First-principles data

* YNi4Cu8 in C2/m, neutral nickel on the copper site (NiCu) (14-fold site), simulation box of 26 atoms: r²SCAN+rVV10 electronic DOS in a window of about ±0.4 eV centered on the Fermi energy 0.631 states/eV per atom
* Ti2CN in P3m1, Mn substituting for Ti (site 6 of 6), 1 in 24: PBEsol electronic DOS in a window of about ±0.4 eV centered on the Fermi energy 0.310 states/eV per atom, spin polarization P close to the Fermi level -5.07 %, total spin moment per cell 0.992 Bohr magnetons, largest atomic spin magnetic moment 1.057 Bohr magnetons
* NbW3Se4Te4 in Pm, neutral vacant tellurium site (VTe) (site 2 of 4), simulation box of 24 atoms: r²SCAN+rVV10 electronic DOS in a window of about ±0.4 eV centered on the Fermi energy 0.402 states/eV per atom
* TiNiSi-type MnNiGe, neutral germanium on the manganese site (GeMn), simulation box of 24 atoms: HSE12s electronic DOS in a window of about ±0.4 eV centered on the Fermi energy 0.329 states/eV per atom, spin polarization P close to the Fermi level -8.27 %, total spin moment per cell 26.72 Bohr magnetons, largest atomic spin magnetic moment 4.237 Bohr magnetons
* Y2PtZn3 in Pmm2, indium-on-zinc substitution (InZn) (next to 2 Pt and 1 Zn), on 1 of 24 sublattice sites: HSEsol electronic DOS in a window of about ±0.4 eV centered on the Fermi energy 0.519 states/eV per atom
* Ba2ZnGa4Ge3 in P-4m2, neutral Ge-on-Ga antisite (site 3 of 3), 30-atom cell: r²SCAN+SOC electronic DOS in a window of about ±0.4 eV centered on the Fermi energy 0.273 states/eV per atom
* InTe in Fm-3m: PBEsol electronic DOS in a window of about ±0.4 eV centered on the Fermi energy 0.431 states/eV per atom
* TaPd6Zn in P4/mmm, neutral carbon interstitial defect (C_{i}), simulation box of 32 atoms: r2SCAN electronic DOS in a window of about ±0.4 eV centered on the Fermi energy 0.315 states/eV per atom
* Ag6InAl in P4/mmm, neutral vacant silver site (VAg) (next to 8 Ag and 4 Al), simulation box of 32 atoms: LDA electronic DOS in a window of about ±0.4 eV centered on the Fermi energy 0.328 states/eV per atom
* MgSc2Sn in P4/mmm, aluminum-on-tin substitution (AlSn), on 1 of 8 sublattice sites: HSE06 electronic DOS in a window of about ±0.4 eV centered on the Fermi energy 0.717 states/eV per atom
* NbVB in I4/mmm, neutral nitrogen interstitial defect (N_{i}), simulation box of 30 atoms: AM05 electronic DOS in a window of about ±0.4 eV centered on the Fermi energy 0.410 states/eV per atom
* TaW8Mo3 in C2/m, neutral tungsten on the molybdenum site (WMo) (next to 1 Mo and 7 W), simulation box of 36 atoms: PBEsol electronic DOS in a window of about ±0.4 eV centered on the Fermi energy 0.483 states/eV per atom
* MgAuCu2 in P4/mmm, neutral vacant magnesium site (VMg), simulation box of 32 atoms: PBEsol electronic DOS in a window of about ±0.4 eV centered on the Fermi energy 0.314 states/eV per atom
* Mg2IrSi2 in P4/mbm: PBEsol electronic DOS in a window of about ±0.4 eV centered on the Fermi energy 0.182 states/eV per atom
* Sr2Pt3AuAs4 in P-4m2, neutral strontium on the gold site (SrAu), simulation box of 40 atoms: PBEsol electronic DOS in a window of about ±0.4 eV centered on the Fermi energy 0.343 states/eV per atom
* HfZrNbN3 in P-6m2, neutral vacant nitrogen site (VN) (next to 3 Nb and 3 Zr), simulation box of 48 atoms: HSE06 electronic DOS in a window of about ±0.4 eV centered on the Fermi energy 0.220 states/eV per atom